Ag1 Pd4 Sb1 (space group C2/m, monoclinic) by DFT-r2SCAN => Pd–Sb nearest-neighbor distance 2.80 Å, Pd–Ag nearest-neighbor distance 2.81 Å, shortest Pd–Pd distance 2.81 Å
Pd1 Pt1 Zn1 (space group Cmcm, orthorhombic) by DFT-r2SCAN => Pd–Zn nearest-neighbor distance 2.61 Å, Pt–Zn nearest-neighbor distance 2.61 Å
K2 Se4 U1 Y1 (space group P2/m, monoclinic) by r2SCAN+rVV10 => Y–Se nearest-neighbor distance 2.89 Å, U–Se nearest-neighbor distance 2.95 Å, K–Se nearest-neighbor distance 3.26 Å
F1 Mo1 O4 Tm1 (space group P2_1/c, monoclinic) by DFT-r2SCAN => Mo–O nearest-neighbor distance 1.73 Å, Tm–F nearest-neighbor distance 2.18 Å
Al11 Ca1 (space group I4_1/amd, tetragonal) by DFT-r2SCAN => shortest Al–Al distance 2.69 Å, Ca–Al nearest-neighbor distance 3.44 Å
Pd1 Pt5 Zr2 (space group Pbam, orthorhombic) by DFT-r2SCAN => Zr–Pt nearest-neighbor distance 2.83 Å, Pd–Pt nearest-neighbor distance 2.84 Å, shortest Pt–Pt distance 2.84 Å
β1-NdMg3 by DFT-r2SCAN => shortest Mg–Mg distance 3.21 Å, Nd–Mg nearest-neighbor distance 3.21 Å
Cd2 F10 H1 P1 (space group P-1, triclinic) by DFT-r2SCAN => H–F nearest-neighbor distance 1.13 Å, P–F nearest-neighbor distance 1.60 Å, Cd–F nearest-neighbor distance 2.25 Å
Ni1 Pt2 Si2 (space group P-1, triclinic) by DFT-r2SCAN => Ni–Si nearest-neighbor distance 2.36 Å, Pt–Si nearest-neighbor distance 2.43 Å
As4 Mg1 Zr3 (space group Cmmm, orthorhombic) by DFT-r2SCAN => Mg–As nearest-neighbor distance 2.72 Å, Zr–As nearest-neighbor distance 2.73 Å
AgBiCoF6 (space group P-31c) by r2SCAN+U => Co–F nearest-neighbor distance 2.05 Å, Bi–F nearest-neighbor distance 2.28 Å, Ag–F nearest-neighbor distance 2.46 Å
Ba1 Ga1 Sr1 Zn1 (space group F-43m, cubic) by DFT-r2SCAN => Ba–Ga nearest-neighbor distance 3.45 Å, Sr–Zn nearest-neighbor distance 3.45 Å
Ac1 O1 Se2 V1 (space group C2/m, monoclinic) by DFT-r2SCAN => V–O nearest-neighbor distance 1.97 Å, Ac–O nearest-neighbor distance 2.50 Å, V–Se nearest-neighbor distance 2.59 Å
Cu1 Nd3 S7 Sn1 (space group P6_3, hexagonal) by DFT-r2SCAN => Cu–S nearest-neighbor distance 2.24 Å, Sn–S nearest-neighbor distance 2.37 Å, Nd–S nearest-neighbor distance 2.80 Å
Cs3 Pu1 Se6 Th2 (space group C2/m, monoclinic) by r2SCAN+rVV10 => Th–Se nearest-neighbor distance 2.95 Å, Pu–Se nearest-neighbor distance 3.00 Å, Cs–Se nearest-neighbor distance 3.55 Å
Cr1 Ti1 (space group P2_1/m, monoclinic) by DFT-r2SCAN => shortest Cr–Cr distance 2.48 Å, Ti–Cr nearest-neighbor distance 2.56 Å
Ga1 Sc1 Te2 (space group R-3m, rhombohedral) by r2SCAN+rVV10 => Sc–Te nearest-neighbor distance 2.94 Å, Ga–Te nearest-neighbor distance 3.12 Å
Ag3 Sc3 Zr2 (space group Immm, orthorhombic) by DFT-r2SCAN => Sc–Ag nearest-neighbor distance 2.90 Å, Zr–Ag nearest-neighbor distance 2.96 Å
Mn1 P3 Pt7 Y2 (space group I-4m2, tetragonal) by DFT-r2SCAN => Pt–P nearest-neighbor distance 2.31 Å, Mn–Pt nearest-neighbor distance 2.83 Å, shortest Pt–Pt distance 2.83 Å, Y–P nearest-neighbor distance 3.03 Å
As3 Ir4 La2 Ni1 (space group P-4m2, tetragonal) by DFT-r2SCAN => Ir–As nearest-neighbor distance 2.41 Å, Ni–Ir nearest-neighbor distance 2.46 Å, La–Ir nearest-neighbor distance 3.22 Å
FrSmO2 (space group R-3m) by DFT-r2SCAN => Sm–O nearest-neighbor distance 2.40 Å, Fr–O nearest-neighbor distance 3.17 Å
Au1 Pd3 Sb6 Te2 (space group R-3, rhombohedral) by DFT-r2SCAN => Pd–Sb nearest-neighbor distance 2.71 Å, Pd–Te nearest-neighbor distance 2.73 Å, Au–Sb nearest-neighbor distance 2.78 Å
Co1 Fe4 Ta1 (space group F-43m, cubic) by DFT-r2SCAN => shortest Fe–Fe distance 2.36 Å, Fe–Co nearest-neighbor distance 2.78 Å, Ta–Fe nearest-neighbor distance 2.78 Å
Ce2 Mg1 Rb2 Se6 (space group C2/m, monoclinic) by r2SCAN+rVV10 => Mg–Se nearest-neighbor distance 2.79 Å, Ce–Se nearest-neighbor distance 2.85 Å, Rb–Se nearest-neighbor distance 3.43 Å